Computed values

HSE06 run on (010)-oriented monoclinic AuCoS2 surface (P2/c, #13), thickness t = 16.6 Å finished: calculated band-gap energy = 0.7 eV
HSEsol run on CdHgSeTe (R3m), (11-20) surface, 6.7 Å film finished: calculated band-gap energy = 1.6 eV
HSE06 run on Ge2C (I41/amd), (110) surface, 3.7 Å film finished: calculated band-gap energy = 0.0 eV
DD-RSH-CAM run on rhombohedral Cu2NbVO6 (R3, #146) finished: calculated band-gap energy = 1.9 eV
HISS+SOC run on (100)-oriented tetragonal K2NaSbO4 surface (I-4, #82), thickness t = 6.1 Å finished: calculated band-gap energy = 5.4 eV
HSE06 run on (010)-oriented monoclinic ordered CdS0.75Te0.25 surface (Cm, #8), thickness t = 6.4 Å finished: calculated band-gap energy = 2.7 eV
HSE06 run on BaMnAs2O8 (C2/m) (remark: not the ground state) finished: calculated band-gap energy = 3.1 eV
sX-LDA run on tetragonal TaMoO4 (I41md, #109) finished: calculated band-gap energy = 0.0 eV
PBEsol run on (110)-oriented tetragonal La5NS4 surface (I4/mmm, #139), thickness t = 5.7 Å finished: calculated band-gap energy = 0.0 eV
HSE06 run on AuPd2InSn2, (10-10) film, about 12 Å thick (on the ordered crystal's own axes), with Bi for the outermost Sn finished: calculated band-gap energy = 0.0 eV
HSE06 run on AgZn2AlSe4 (I-42m), (100) surface, 8.6 Å film finished: calculated band-gap energy = 2.0 eV
vdW-DF2 run on ScZrIn (I4mm), (100) surface, 4.9 Å film finished: calculated band-gap energy = 0.0 eV
HSE06 run on Zr3ZnP (Cmcm) finished: calculated band-gap energy = 0.0 eV
LDA run on (11-20)-oriented trigonal CoAu3Al6 surface (P3m1, #156), thickness t = 8.5 Å finished: calculated band-gap energy = 0.0 eV
r2SCAN run on (110)-oriented tetragonal MgY2 surface (P4/mmm, #123), thickness t = 10.3 Å finished: calculated band-gap energy = 0.0 eV
HSE12s run on tetragonal Ti6C2N (P42/mnm, #136) finished: calculated band-gap energy = 0.0 eV